Calculated properties

* hexagonal Zn4InGaO7 (space group P63/mmc, hexagonal): r2SCAN electron mass m* in the basal (ab) plane 0.23 m_e, electron effective mass along the c axis 0.23 m_e
* hexagonal ScRh6Si4 (space group P-6m2, hexagonal): r2SCAN average QTAIM atomic volume of Sc 11.1 Å3, average QTAIM atomic volume of Rh 16.8 Å3, average QTAIM atomic volume of Si 10.6 Å3
* tetragonal Zr2Ag (space group I4/mmm, tetragonal): r2SCAN C11 165 GPa, C12 59.0 GPa, C13 96.3 GPa, C33 136 GPa, C44 65.0 GPa, C66 32.9 GPa
* C4H9NO3 (space group P212121): r2SCAN+rVV10 Bader partial charge averaged over C sites 0.64 e, Bader partial charge averaged over H sites 0.26 e, Bader partial charge averaged over O sites -1.26 e, Bader partial charge averaged over N sites -1.16 e
* tetragonal SrMgGa (space group P4/nmm, tetragonal): r2SCAN Sr 4d projected DOS at the Fermi level (states/eV per Sr atom) 0.48, Ga 4s projected DOS at the Fermi level (states/eV per Ga atom) 0.023, Ga 4p projected DOS at the Fermi level (states/eV per Ga atom) 1.01
* monoclinic Ga2Te2IBr (space group Cm, monoclinic): r2SCAN+rVV10 shifted to the HSE06 gap refractive index at 589 nm at 7° to the c axis 2.49, refractive index at 589 nm for light polarized almost perpendicular to the bc plane 2.61, refractive index along the b axis at 589 nm 2.77
* SrSn (space group Pnma): r2SCAN density of electronic states at ε_F 0.31 per eV per atom
* monoclinic C4H7CuNO5 (space group P21/c, monoclinic): r2SCAN+rVV10 C46 -3.9 GPa